Simulation summary

## ordered Hg$_{0.5}$Zn$_{0.5}$S [R3m, rhombohedral]
an optimally tuned hybrid with spin-orbit coupling results
theoretical band gap: 1.69 eV

## ordered Mg$_{0.2}$Zn$_{0.8}$Se [P3m1, trigonal]
HSE06 results
theoretical band gap: 2.45 eV

## Ag$_{4}$O$_{3}$ [I4$_{1}$/amd, tetragonal]
r²SCAN results
theoretical band gap: 0.00 eV

## RhTaO$_{4}$ [I4$_{1}$md, tetragonal]
HSE06 results
theoretical band gap: 2.73 eV

## SrMg14ZnO16 [I4/mmm]
HSE06 results
theoretical band gap: 5.33 eV

## InAl$_{2}$N$_{3}$ [Cmc2$_{1}$, orthorhombic]
HSE06+D3 results
theoretical band gap: 3.71 eV

## half-Heusler LiGaSi
HSE06 results
theoretical band gap: 0.55 eV

## ZrIn [P4/mmm, tetragonal]
r²SCAN+rVV10 results
theoretical band gap: 0.00 eV

## Mg$_{2}$ZnTe$_{3}$ [Cc, monoclinic]
HSE06 results
theoretical band gap: 2.92 eV

## Sc$_{2}$CI$_{2}$ [R$\bar{3}$m, rhombohedral], start: HSE06
GW (G₀W₀@HSE06) results
theoretical band gap: 1.14 eV

## GaGeTe [R$\bar{3}$m, rhombohedral]
DD-RSH-CAM with spin-orbit coupling results
theoretical band gap: 0.96 eV

## ordered ZnTe$_{0.125}$S$_{0.875}$ [F$\bar{4}$3m, cubic]
HSE06 results
theoretical band gap: 2.46 eV